Calculated properties

Ta5Mo (space group P-3m1) / PBEsol / room-temperature resistivity: 16.7 μΩ cm
Hf2ZrNbN4 (space group P3m1) / PBEsol / room-temperature resistivity: 35.3 μΩ cm
Pd2Au intermetallic (space group No. 139) / r2SCAN / room-temperature resistivity: 8.0 μΩ cm
MgTiIrPt intermetallic (space group No. 119) / r2SCAN / room-temperature resistivity: 11.3 μΩ cm
ZrPt6Al intermetallic (space group No. 123) / PBEsol / room-temperature resistivity: 25.7 μΩ cm
VNi2Zn (space group P4/mmm) / r2SCAN / room-temperature resistivity: 12.8 μΩ cm
lanthanum platinum zinc silicide LaPt2ZnSi2 (space group No. 164) / r2SCAN / room-temperature resistivity: 43.1 μΩ cm
Sr2CaAg3 intermetallic (space group No. 123) / r2SCAN / room-temperature resistivity: 18.5 μΩ cm